Calculated properties

Formula, Space group, Functional, Volume per atom [Å³/atom]
AlIn5Sb6, "P31m, trigonal", DFT (PBEsol), 33.7